DFT results

At the r²SCAN level, Sr2B2O5 (space group P21/c) shows an average Bader volume per Sr atom of 17.2 Å³, an average Bader volume per B atom of 1.7 Å³ and an average Bader volume per O atom of 17.0 Å³.
At the r²SCAN level, Na2YF6 (space group P-62m) shows an average Bader volume per Na atom of 8.1 Å³, an average Bader volume per Y atom of 11.2 Å³ and an average Bader volume per F atom of 13.6 Å³.
According to r²SCAN, CaYAg2Ga4 (space group Amm2) has an average Bader volume per Ca atom of 13.7 Å³, an average Bader volume per Y atom of 16.4 Å³, an average Bader volume per Ag atom of 22.5 Å³ and an average Bader volume per Ga atom of 20.4 Å³.
At the r2SCAN+rVV10 level, PbAuF4 (space group P-1) shows an average Bader volume per Pb atom of 20.5 Å³, an average Bader volume per Au atom of 18.9 Å³ and an average Bader volume per F atom of 13.9 Å³.
According to r2SCAN+rVV10, RbUOBr4 (space group C2/m) has an average Bader volume per Rb atom of 27.5 Å³, an average Bader volume per U atom of 17.6 Å³, an average Bader volume per O atom of 16.1 Å³ and an average Bader volume per Br atom of 38.3 Å³.
According to r²SCAN, VGe2 (space group I4/mmm) has an average Bader volume per V atom of 10.6 Å³ and an average Bader volume per Ge atom of 16.4 Å³.
At the r²SCAN level, Y3Ni8Sn (space group R3m) shows an average Bader volume per Y atom of 14.1 Å³, an average Bader volume per Ni atom of 14.3 Å³ and an average Bader volume per Sn atom of 19.9 Å³.
According to r2SCAN+rVV10, C30H24CoN8O10 (space group P-1) has an average Bader volume per Co atom of 7.4 Å³, an average Bader volume per C atom of 9.3 Å³, an average Bader volume per O atom of 15.8 Å³, an average Bader volume per N atom of 13.7 Å³ and an average Bader volume per H atom of 4.8 Å³.
According to r²SCAN, La2ZnIrO6 (space group R-3) has an average Bader volume per La atom of 17.7 Å³, an average Bader volume per Zn atom of 8.1 Å³, an average Bader volume per Ir atom of 11.8 Å³ and an average Bader volume per O atom of 11.6 Å³.
According to r2SCAN+U, Bi2NiHfO6 (space group P2_1/c) has an average Bader volume per Bi atom of 16.9 Å³, an average Bader volume per Ni atom of 9.0 Å³, an average Bader volume per Hf atom of 9.7 Å³ and an average Bader volume per O atom of 12.6 Å³.
At the r²SCAN level, Ag2Cr2O7 (space group P-1) shows an average Bader volume per Ag atom of 17.6 Å³, an average Bader volume per Cr atom of 7.1 Å³ and an average Bader volume per O atom of 13.8 Å³.
At the r²SCAN level, Ca3N2 (space group C2/m) shows an average Bader volume per Ca atom of 13.6 Å³ and an average Bader volume per N atom of 22.3 Å³.
According to r²SCAN, CaPd4Ag8 (space group I4/mmm) has an average Bader volume per Ca atom of 14.6 Å³, an average Bader volume per Pd atom of 17.8 Å³ and an average Bader volume per Ag atom of 18.6 Å³.
According to r²SCAN, Ti3NbC4 (space group Cmmm) has an average Bader volume per Ti atom of 7.9 Å³, an average Bader volume per Nb atom of 10.5 Å³ and an average Bader volume per C atom of 12.3 Å³.
At the r²SCAN level, LaAl2 (space group Imma) shows an average Bader volume per La atom of 24.8 Å³ and an average Bader volume per Al atom of 23.7 Å³.
At the r2SCAN+rVV10 level, C15H18Cl2O (space group C2) shows an average Bader volume per C atom of 9.5 Å³, an average Bader volume per H atom of 6.7 Å³, an average Bader volume per O atom of 13.1 Å³ and an average Bader volume per Cl atom of 29.9 Å³.